First-principles data

[r2SCAN+rVV10] SrCuBi (P63/mmc, no. 194): electric field gradient Vzz at Sr = -0.48 ×10²¹ V/m², Sr-site field-gradient asymmetry parameter = 0.00, absolute value of eQV_zz/h at the strontium nucleus = 3.54 MHz, position of the highest-frequency peak in the strontium NQR spectrum = 0.590 MHz, electric field gradient Vzz at Cu = 6.91 ×10²¹ V/m², Cu-site field-gradient asymmetry parameter = 0.00
[r2SCAN] Ag6ZnSb (P4/mmm, no. 123): electric field gradient Vzz at Zn = -1.48 ×10²¹ V/m², Zn-site field-gradient asymmetry parameter = 0.00, absolute value of eQV_zz/h at the zinc nucleus = 4.37 MHz, position of the highest-frequency peak in the zinc NQR spectrum = 1.31 MHz, electric field gradient Vzz at Sb = -8.95 ×10²¹ V/m², Sb-site field-gradient asymmetry parameter = 0.00
[r2SCAN] LaRu2Al3 (Cmcm, no. 63): electric field gradient Vzz at La = -13.0 ×10²¹ V/m², La-site field-gradient asymmetry parameter = 0.53, absolute value of eQV_zz/h at the lanthanum nucleus = 64.5 MHz, position of the highest-frequency peak in the lanthanum NQR spectrum = 13.4 MHz, electric field gradient Vzz at Ru = -13.3 ×10²¹ V/m², Ru-site field-gradient asymmetry parameter = 0.11
[r2SCAN] ScZr2Sn (Cmcm, no. 63): electric field gradient Vzz at Sc = -2.21 ×10²¹ V/m², Sc-site field-gradient asymmetry parameter = 0.03, absolute value of eQV_zz/h at the scandium nucleus = 11.8 MHz, position of the highest-frequency peak in the scandium NQR spectrum = 2.52 MHz, electric field gradient Vzz at Sn = -4.47 ×10²¹ V/m², Sn-site field-gradient asymmetry parameter = 0.17
[r2SCAN] AgCdGaF6 (P-31c, no. 163): electric field gradient Vzz at Ag = 1.64 ×10²¹ V/m², Ag-site field-gradient asymmetry parameter = 0.00, electric field gradient Vzz at Cd = 7.16 ×10²¹ V/m², Cd-site field-gradient asymmetry parameter = 0.00, electric field gradient Vzz at Ga = 1.19 ×10²¹ V/m², Ga-site field-gradient asymmetry parameter = 0.00
[r2SCAN+rVV10] Na5BaBr7 (Cmcm): electric field gradient Vzz at Ba = 4.68 ×10²¹ V/m², Ba-site field-gradient asymmetry parameter = 0.54, absolute value of eQV_zz/h at the barium nucleus = 26.7 MHz, position of the highest-frequency peak in the barium NQR spectrum = 14.0 MHz
[r2SCAN+rVV10] KGe3As3 (Pnma, no. 62): electric field gradient Vzz at K = -1.22 ×10²¹ V/m², K-site field-gradient asymmetry parameter = 0.20, absolute value of eQV_zz/h at the potassium nucleus = 1.78 MHz, position of the highest-frequency peak in the potassium NQR spectrum = 0.897 MHz
[r2SCAN] Sc3AuN (Imma, no. 74): electric field gradient Vzz at N = -0.13 ×10²¹ V/m², N-site field-gradient asymmetry parameter = 0.55, absolute value of eQV_zz/h at the nitrogen nucleus = 0.063 MHz, position of the highest-frequency peak in the nitrogen NQR spectrum = 0.056 MHz